Calculated properties

chalcopyrite lithium aluminum telluride, aluminum-on-lithium antisite defect, in the growth that favours it most
functional: r²SCAN+rVV10 with HSE06 band edges
defect formation energy at the valence band maximum (q = -4): 14.69 eV